First-principles data

Q: What does HSE give for tetragonal Cu$_{2}$Rh$_{4}$Sc$_{2}$B (I4/mmm)?
A: The N(E) within ~0.4 eV of E$_{F}$ is 0.196 states/eV per atom.

Task: estimate the HSE result for Ni substituting for Pt (11-fold site) in Pt2Si (P31m) (1 in 18).
Answer: N(E) within ~0.4 eV of E$_{F}$ 0.143 states/eV per atom